First-principles data

SevenNet-0 (machine-learned potential) gives the calcium platinum germanide CaPtGe (space group Imm2) (at 1.5 gigapascals) (remark: without LO-TO splitting) a top optical phonon of 200 cm⁻¹. r²SCAN gives the magnesium vanadium sulfide MgV2S6 (space group C2/m) (-1.5% (001) biaxial strain) (remark: without LO-TO splitting) a top optical phonon of 550 cm⁻¹. PET-OMat-S (machine-learned potential) gives NaAsSe2 (space group R-3m) (remark: without LO-TO splitting) a top optical phonon of 215 cm⁻¹. HSE gives the Ti-Ru-Pd compound Ti4RuPd (space group P4/mmm) (-3% (001) biaxial strain) (remark: without LO-TO splitting) a top optical phonon of 349 cm⁻¹. HISS gives δ-tungsten mononitride (space group P-6m2) ([0001], [1-100] shear strain component = +0.75%) (remark: without LO-TO splitting) a top optical phonon of 519 cm⁻¹. PET-OMat-S (machine-learned potential) predicts that In6Al2N5As3 (space group Cm) (remark: without LO-TO splitting) has a top optical phonon of 634 cm⁻¹. r²SCAN gives Ba4CaTe5 (space group R-3m) (remark: without LO-TO splitting) a top optical phonon of 185 cm⁻¹. r²SCAN+D3(BJ) gives the bismuth telluride Bi4Te3 (space group R-3m) (remark: without LO-TO splitting) a top optical phonon of 141 cm⁻¹. r²SCAN gives PbZn3Se2STe (space group Cm) (on the lattice of CdZn3Se2STe) (remark: without LO-TO splitting) a top optical phonon of 284 cm⁻¹. r²SCAN gives In2AlP2As (space group I-4m2) (-1.6% (001) biaxial strain) (remark: without LO-TO splitting) a top optical phonon of 412 cm⁻¹. GGA-PBEsol gives ordered Sc0.4Ga0.4Al0.2N (space group R3m) (remark: without LO-TO splitting) a top optical phonon of 706 cm⁻¹. r²SCAN gives MnSTe (space group F-43m) (at the lattice parameters of ReSTe) (remark: without LO-TO splitting) a top optical phonon of 458 cm⁻¹.